{"formula": "ZrSnN2", "sg": "R3m", "xc": "HSE06", "net magnetic moment μ [μB per atom]": 0.00}
{"formula": "orthorhombic CsReO4", "xc": "r2SCAN", "net magnetic moment μ [μB per atom]": 0.00}
{"formula": "V3GeC", "sg": "Cmcm", "xc": "r2SCAN", "net magnetic moment μ [μB per atom]": 0.00}
{"formula": "Zn2NI", "sg": "Pbca", "xc": "r2SCAN+rVV10", "net magnetic moment μ [μB per atom]": 0.00}
{"formula": "Cu2MnTi2O8", "sg": "Pmn21", "xc": "r2SCAN+U", "net magnetic moment μ [μB per atom]": 0.08}
{"formula": "Rb12Th6Se19", "sg": "Cm", "xc": "r2SCAN+rVV10", "net magnetic moment μ [μB per atom]": 0.00}
{"formula": "PbMg4GeV2O12", "sg": "I-42d", "xc": "r2SCAN", "net magnetic moment μ [μB per atom]": 0.00}
{"formula": "MoSeS", "sg": "P-3m1", "xc": "r2SCAN+rVV10", "net magnetic moment μ [μB per atom]": 0.00}